W2Ti2CuAl3 (P4mm) by DFT-HSE06 => volume 15.2 A^3/atom
Nd2PSb (P4/mmm) by DFT-PBEsol (remark: not the ground state) => ρ 6.582 g/cm^3, mean nearest-neighbor separation 3.027 angstrom, cell parameter a 4.281 angstrom
PtAu4 (I4/m), +1.5% biaxial strain in the (100) plane by DFT-PBEsol => computed bandgap 0.00 eV
Rb2AuI (Cmcm) by PET-MAD-S 1.6 (machine-learned potential) => E$_{form}$ -1.05 eV atom⁻¹